Calculated properties

compound & space group & case & functional & remark & static k value \\
\hline
SrPdBi2O6 & R3 & - & DFT-PBEsol & doubtful & 36.4 \\
Sr$_3$Al$_2$MoO$_9$ & #164 & - & DFT-r2SCAN & - & 25.4 \\
LiHg2BSe4 & I-4 & +1.5% biaxial strain in the (001) plane & DFT-r2SCAN & doubtful & 18.2 \\
Ba$_4$Hf$_3$SnO$_{12}$ & #123 & - & DFT-PBEsol & - & 37.8 \\
RbAgPbF$_6$ & #149 & same cell size and shape as CsAgPbF$_6$ & DFT-PBEsol & doubtful & 6.9 \\
ordered AlP$_{0.8}$As$_{0.2}$ & #119 & - & DFT-PBEsol & - & 10.7 \\
La$_2$Pd$_2$O$_5$ & #84 & - & r2SCAN+D3(BJ)-ATM & - & 17.3 \\
BaAgIBr$_2$ & #12 & - & r2SCAN+D4 & - & 7.9 \\